amorphous InGaZnO4 of low density (5.24 g/cm³), O atom (bonded to 2 In and 2 Zn; 3.98 Å from the defect) at an O vacancy (charge 0; the missing O was bonded to 1 In, 2 Ga and 1 Zn; nearest metals Zn at 1.7 Å, Ga at 1.8 Å, Ga at 1.9 Å, In at 2.5 Å and Zn at 3.7 Å); DFT (r2SCAN) (remark: such values missed their lab check; a learned potential made the glass); quadrupole coupling C_Q of ¹⁷O: 2.61 MHz; field-gradient asymmetry η: 0.83